* Ru$_2$RhNiAl$_4$ (R$\bar{3}$m), -3% [0001] uniaxial strain, lateral dimensions fixed: PBEsol near-Fermi-level density of states (DOS, window half-width ≈ 0.2 eV) 0.186 states/eV per atom
* TaNbCN (P3m1), +1% [1$\bar{1}$00] uniaxial strain, lateral dimensions fixed: PBE near-Fermi-level density of states (DOS, window half-width ≈ 0.2 eV) 0.529 states/eV per atom, ⟨v$_F$⟩ 3.622 10⁵ m/s, strain-induced change in total energy 1.763 meV atom⁻¹, uniaxial stress (tension positive) 5.222 GPa